Calculated properties

Formula & Symmetry & Case & Functional & Result \\
\hline
TaGa & Cmmm & - & HSE06 & theoretical Eg 0.00 eV \\
Ga₄PNSb₂ & Amm2 & - & SCAN+rVV10 & mean density of states in a window of roughly ±0.2 eV centred on EF 0.296 states/eV per atom \\
Cd₄ZnS₄Se & R3m & - & r2SCAN & mh* (harmonic average over directions) 0.354 m_e \\
ScGaAl2N4 & P3m1 & -0.5% uniaxial strain along [0001] & PBEsol & strain energy 0.250 meV/atom; σ (uniaxial, tension positive) -1.171 GPa \\